We ran PET-MAD-S 1.6 (machine-learned potential) on intermetallic AuBi(010) (Fddd) (9.1 Å slab) and found that its γ_surf is 0.48 J m-2.
When a (0001) film of Rh2Pd3 (about 11 Å thick ({111} on the underlying cubic axes), with Co for the outermost Rh) is calculated with hybrid DFT (HSE06), the WF is 4.37 eV.
When the (101) surface of SrCa2Zn3 (P4/mmm) (10.5 Å film) is calculated with mTASK, the electronic density of states near the Fermi level (within about 0.2 eV) is 0.463 states/eV per atom.
When a W atom occupying a Fe lattice site in L12 FePd3 (substitution level 1/8) is calculated with DFT (r2SCAN), the lattice constant a is 3.868 Å, the average bond length at the dopant site (12 nearest neighbors) is 2.725 Å and the volume change per atom is 0.592 %.
We ran PET-OMAD-S (machine-learned potential) on intermetallic La8AuZn2 (C2/m) and found that its bulk modulus B is 39 GPa.
When Cu5ZnO8 (copper zinc oxide) (F-43m) is calculated with DFT (PBEsol), the electronic density of states near the Fermi level (within about 0.4 eV) is 0.689 states/eV per atom, the spin polarisation in the vicinity of the Fermi level is 27.86 % and the maximum site-projected spin moment is 0.677 μ_B.
When Ca substituting for Pt in Pt3In2 (P63/mmc) (1 in 24) is calculated with DFT (r2SCAN), the electronic density of states near the Fermi level (within about 0.4 eV) is 0.255 states/eV per atom.
We ran DFT (PBEsol) on Y substituting for Sr (9-fold site) in Sr2CuFeO3S (P4/nmm) (25% Y) and found that its electronic density of states near the Fermi level (within about 0.4 eV) is 0.299 states/eV per atom, its spin polarisation in the vicinity of the Fermi level is -60.90 %, its total magnetization of the cell is 6.71 μ_B and its maximum site-projected spin moment is 2.766 μ_B.